Computed values

tetragonal Zr-In compound Zr3In(100) (I4/mmm) was studied in DFT-r2SCAN, where its surface formation energy equals 1.64 J/m2.
The (131) surface of CoNi2Si3 (Cmmm) was studied in DFT-r2SCAN, where its surface formation energy equals 1.77 J/m2.
Within DFT-r2SCAN, the (123) surface plane of tetragonal potassium gallium titanium oxide (KGaTiO4) (I-4) is found to have a surface formation energy of 0.88 J/m2.
monoclinic LiCuZnSiS4(230) (Pc) was studied in DFT-r2SCAN (remark: perhaps lowered by a distortion), where its surface formation energy equals 0.42 J/m2.
Within r2SCAN+U, triclinic Ba9Ca3La4Fe8O30(01-1) (P1) (remark: may be polar) is found to have a surface formation energy of 1.08 J/m2.
Within DFT-r2SCAN, the (01-12) surface of Cu2MnN2 (R-3m) is found to have a surface formation energy of 0.98 J/m2.
Within DFT-r2SCAN, the (112) surface plane of orthorhombic nickel zinc aluminum germanide (Ni4Zn2AlGe) (Pmmm) (spin polarisation off) is found to have a surface formation energy of 1.40 J/m2.
Within DFT-r2SCAN, orthorhombic LuHf2Pt3Sn2Bi(001) (Cmc21) is found to have a surface formation energy of 1.14 J/m2.
Within DFT-r2SCAN, the (10-1) surface of Sc2HfO5 (C2/c) is found to have a surface formation energy of 1.30 J/m2.
The (001) surface of Ca5LaCoGe5 (P21/m) was studied in DFT-r2SCAN, where its surface formation energy equals 0.51 J/m2.
Within r2SCAN+rVV10, monoclinic Sr2CaWO6(11-2) is found to have a surface formation energy of 1.34 J/m2.
Within DFT-r2SCAN, the (001) surface plane of tetragonal titanium platinum aluminum antimonide (Ti2Pt2AlSb) (P-4m2) (remark: may be polar) is found to have a surface formation energy of 1.72 J/m2.
Within DFT-r2SCAN, the (001) surface plane of orthorhombic samarium dysprosium aluminum oxide (SmDyAl2O6) (Pmn21) is found to have a surface formation energy of 1.85 J/m2.
Within DFT-r2SCAN, the (110) surface plane of tetragonal strontium nickel niobium oxide (Sr2NiNbO6) (I4/m) is found to have a surface formation energy of 1.35 J/m2.
trigonal Ba-Au-Bi compound Ba13Au14Bi14(2-1-11) (P-3) was studied in DFT-r2SCAN, where its surface formation energy equals 0.54 J/m2.
Within r2SCAN+rVV10, the (11-20) surface plane of trigonal tin germanide (SnGe8) (P-3) is found to have a surface formation energy of 1.20 J/m2.
Within DFT-r2SCAN, rhombohedral Lu-Os-Al compound Lu2OsAl3(02-21) (R-3m) is found to have a surface formation energy of 1.56 J/m2.
The (410) surface of Ca3Mg5F16 (P2/c) was studied in r2SCAN+rVV10, where its surface formation energy equals 0.89 J/m2.
Within DFT-r2SCAN, trigonal MgPdTeO6(0001) (P-31c) (remark: may be polar) is found to have a surface formation energy of 1.49 J/m2.
Within DFT-r2SCAN, the (211) surface of Pt11Ge6 (Imm2) is found to have a surface formation energy of 1.20 J/m2.
Within DFT-r2SCAN, cubic Y-Mg-Cu compound YMgCu4(311) (F-43m) is found to have a surface formation energy of 1.44 J/m2.
Within DFT-r2SCAN, the (121) surface plane of monoclinic strontium calcium titanium oxide (SrCa3Ti4O12) (Pm) is found to have a surface formation energy of 1.22 J/m2.
Within r2SCAN+rVV10, hexagonal Ba-Au-Bi compound BaAuBi(11-24) (P63/mmc) is found to have a surface formation energy of 0.66 J/m2.
The (11-1) surface of FeSb8(BF4)7F36 (Pm) was studied in r2SCAN+rVV10 (remark: perhaps lowered by a distortion), where its surface formation energy equals 0.16 J/m2.